Simulation summary

PBE+D3(BJ) run on AlGaN₂ [P3m1] (remark: doubtful: it includes the strain energy of another functional's geometry) finished: energy of mixing ΔE_mix (reference states: AlN and GaN, both in space group P63mc) = 9.191 meV/atom
r²SCAN run on Al₃GaN₄ [P3m1] (remark: doubtful: it includes the strain energy of another functional's geometry) finished: energy of mixing ΔE_mix (reference states: AlN and GaN, both in space group P63mc) = 7.013 meV/atom
GGA-PBE run on AlGa3N4 [P3m1] (remark: doubtful: it includes the strain energy of another functional's geometry) finished: energy of mixing ΔE_mix (reference states: AlN and GaN, both in space group P63mc) = 6.702 meV/atom